Calculated properties

compound & symmetry & case & method & remark & mean atomic volume [Å3/atom] \\
\hline
ZnFe3S4 & P-43m, #215 & - & LDA & not the ground state; doubtful & 14.3 \\
Ba2TaSnO6 & P4/mmm, #123 & - & HSE & - & 14.5 \\
BiS2 & C2/m, #12 & uniaxial strain ∥ [001]: +1.6% & rev-vdW-DF2 & - & 24.2 \\
Bi2InO4F & C2/m, #12 & (001) plane strained biaxially by +0.8% & GGA-PBEsol & - & 14.0 \\